Computed values

According to PBEsol, Pb2MgS2Se (No. 139) (remark: without LO-TO splitting) has a highest phonon wavenumber at q = 0 (without LO–TO splitting) of 266 cm⁻¹.